Compound; Space group; Case; Method; Result
Ba3FeO4; No. 167; neutral vacant oxygen site (Va_O) (next to 1 Fe), calculated in a cell of 32 atoms; DFT-PBEsol; computed ε(lowest unoccupied) − ε(highest occupied) 0.147 eV
Cd5HgSe6; No. 8; -; DFT (LDA); computed ε(lowest unoccupied) − ε(highest occupied) 0.080 eV
In4Al3Sb7; No. 8; tin substitutional on antimony (Sn_Sb) (site 5 of 7), substitution level 1/21; hybrid DFT (HSE06); computed ε(lowest unoccupied) − ε(highest occupied) 0.000 eV
chalcopyrite CdGeP2; -; vanadium substitutional on cadmium, 25% V doping; hybrid DFT (HSE06); "computed ε(lowest unoccupied) − ε(highest occupied) 0.979 eV; net μ_spin per cell 3 Bohr magnetons; maximum spin magnetic moment on a single atom 2.421 Bohr magnetons"